CCH2CHCCCHCHC_ads on iridium (100)
functional: optB88-vdW//rev-vdW-DF2
remark: the same calculation in rev-vdW-DF2 missed its lab check
formation energy (reference species: CH4(g), H2(g)): 6.88 eV

Si vacancy (V_Si) near the SiO2/4H-SiC(1-100) interface, 2.8 Å into the 4H-SiC from interface 1, at a site bonded to 4 C, Fermi level at the VBM of 4H-SiC, against Si
functional: HSE
remark: one site in one model; the defect moves or rebonds away from this site; not checked against measurements
defect formation energy in charge state +2: 4.27 eV
defect formation energy in charge state +1: 5.43 eV
defect formation energy in charge state 0: 7.49 eV

CH3NHCH2 adsorbed on Co/Si-terminated CoSi2(110)
functional: rev-vdW-DF2
remark: this method missed its lab check
formation energy referenced to gas-phase CH4, NH3 and H2: 0.83 eV

CH3CHOH adsorbed on Rh(111) precovered with 3.0 CH2CHCH2 per nm², 1.01 nm² cell
functional: r2SCAN+rVV10//rev-vdW-DF2
remark: the same calculation in rev-vdW-DF2 missed its lab check on clean surfaces; the slab's lower magnetic state isn't used
formation energy referenced to gas-phase CH4, H2O and H2: 1.80 eV
adsorption energy penalty vs. the clean surface (positive = weaker binding): 0.50 eV

cyclo[C(CC)CHCHCHCH] adsorbed on the (110) face of Mo carrying an O precoverage of 10.7 per nm², supercell area of 1.12 nm²
functional: RPBE//rev-vdW-DF2
remark: the same calculation in rev-vdW-DF2 missed its lab check on clean surfaces; the layer rearranges into a higher form than its reference, and a lower one may exist; the layer has a lower arrangement that the search missed
formation energy (reference species: CH4(g), H2(g)): 11.16 eV
adsorption energy penalty vs. the clean surface (positive = weaker binding): 2.99 eV